Simulation summary

| formula | case | functional | remark | Ge(attacked)–O(leaving) distance [Å] | Ge(attacked)–N(molecule) distance [Å] | N–H distance (N from the molecule, H the transferred atom) [Å] | separation between the departing oxygen and the hydrogen being transferred [Å] |
|---|---|---|---|---|---|---|---|
| amorphous-phase GeO2 | reaction Ge-O + NH3 → Ge-NH2 + H-O of one molecule with one Ge-O bond, product state for one 1.77 Å Ge–O bond chosen for a low-energy transition state, attacked Ge bonded to 4 O, leaving O bonded to 2 Ge with a bond angle of 114° | r2SCAN+rVV10 | a learned potential made the glass | 3.38 | 1.82 | 1.68 | 1.00 |